compound & symmetry & method & remark & formation enthalpy [eV per atom] \\
\hline
La4Zn4SiGe3 & C2 & SG4 & - & -0.7 \\
intermetallic ScBi & Pm-3m & rSCAN & - & -0.5 \\
Cu$_{5}$Si (copper silicide) & P-62m & r²SCAN & - & 0.0 \\
ZnTaVO6 & Cm & r2SCAN-L & - & -2.5 \\
ZnTl$_{3}$AsSe$_{4}$ & P1 & r²SCAN & - & -0.3 \\
YSc2Pd3 & P4/mmm & PET-OMat-S (machine-learned potential) & - & -0.9 \\
Mn$_{3}$Sn$_{2}$Se$_{2}$ (manganese tin selenide) & R-3m & GAM & doubtful: it includes the strain energy of another functional's geometry & 0.1 \\
CsRbIrCl4Br2 & I-4m2 & GGA-PBEsol & - & -1.2 \\
Hg$_{4}$P$_{2}$BrCl & I-4 & MACE-MPA-0 (machine-learned potential) & - & -0.2 \\
VSiO$_{2}$ & R-3m & HSE & - & -1.7 \\
GeSi$_{2}$C$_{2}$Sn & I-4m2 & PET-OMat-S (machine-learned potential) & - & 0.4 \\
In$_{4}$CO$_{4}$ & Cmc2$_{1}$ & GGA-PBEsol & - & -0.9 \\
Zn3Mg2S4Se & I-4m2 & r²SCAN & - & -1.2 \\
intermetallic NbPt & P2/m & r²SCAN & - & -0.7 \\
CS2 & Pnma & BEEF-vdW & - & 0.1 \\
intermetallic Mg$_{2}$Ru$_{2}$Ga$_{3}$ & C2/m & r²SCAN & - & -0.3 \\